DFT results

Formula & Symmetry & Case & Method & Remark & Result \\
\hline
AlAsSSe₃ & P1, No. 1 & under uniaxial strain of +1.6% in the [010] direction, other dimensions fixed & r2SCAN+D3(BJ) & - & computed direct gap Eg,dir 1.466 eV \\
TlLiO & Pmmn, No. 59 & - & rVV10 & - & computed direct gap Eg,dir 0.847 eV \\
SbB4N5 & I-4 & - & PBE0 & - & computed direct gap Eg,dir 1.917 eV \\
C28H32HgO9 & C2 & - & DD-r2SCANH & - & computed direct gap Eg,dir 4.782 eV \\
C₉H₉ClN₂O₂ & P1̄, No. 2 & - & r2SCAN+D3(BJ) & - & computed direct gap Eg,dir 2.757 eV \\
NaScS2 & R-3m & - & GW (G₀W₀@HSE06) & - & computed direct gap Eg,dir 4.783 eV \\
Al₄Ga₄P₅As₃ & Pmm2, No. 25 & - & PBE0 & - & computed direct gap Eg,dir 2.848 eV; median optical transition energy E_med 5.972 eV \\
HgMgLi₂N₂ & R3m, No. 160 & - & HSEsol & - & computed direct gap Eg,dir 0.436 eV; harmonic average of the effective mass of holes over crystal directions 0.364 m₀ \\
TiZrBa₂N₄ & P4mm, No. 99 & - & r2SCAN+rVV10 & - & computed direct gap Eg,dir 1.165 eV \\
In₂SrAs₂ & R3̄m, No. 166 & cell parameters taken from SrAl₂As₂ & HSE06 & - & computed direct gap Eg,dir 1.023 eV \\
ZrSnBr₆ & C2/m, No. 12 & - & TASK & - & computed direct gap Eg,dir 2.623 eV \\
ZnCuAgGeTe₄ & I4̄, No. 82 & - & HSE06 & doubtful & computed direct gap Eg,dir 0.360 eV \\
C₁₀H₃₄N₄Rb₂O₂₂P₄ & P1̄, No. 2 & - & DD-r2SCANH & - & computed direct gap Eg,dir 7.796 eV \\
C₉H₈BrNO & P1̄, No. 2 & - & optB88-vdW & - & computed direct gap Eg,dir 2.869 eV \\
double perovskite Ba2MgWO6 & Fm-3m & - & RS-DDH & - & computed direct gap Eg,dir 4.837 eV \\
Cd2Pb3Sn3S8 & Pmm2 & +1% uniaxial strain along [100] & r2SCAN0 & - & computed direct gap Eg,dir 0.905 eV \\
SrAsP & Pna21 & - & WC & - & computed direct gap Eg,dir 1.219 eV \\
Al₂ScInN₄ & I4̄m2, No. 119 & cell parameters taken from YScAl₂N₄ & M11 & - & computed direct gap Eg,dir 8.035 eV \\
Ga₆P₄SbAs & C222, No. 21 & - & evGW@r2SCAN & - & computed direct gap Eg,dir 1.696 eV \\
In5GaSe6 & Cm & +2% biaxial strain in the (001) plane, other dimensions held & LDA & doubtful: the gap is so narrow that the bands may be crossed or inverted & computed direct gap Eg,dir 0.054 eV \\
CTe₂ & P4₂/mnm, No. 136 & - & rev-vdW-DF2 & - & computed direct gap Eg,dir 1.101 eV \\
C₃H₉ClSn & P2₁/m, No. 11 & 4 GPa & HSE06+D3 & - & computed direct gap Eg,dir 6.403 eV \\
AlSbSe & P21/m & - & TM & - & computed direct gap Eg,dir 1.704 eV \\
Ba₂SH₂ & I4/mmm, No. 139 & cell parameters taken from Ra₂SH₂ & r2SCAN & - & computed direct gap Eg,dir 2.659 eV \\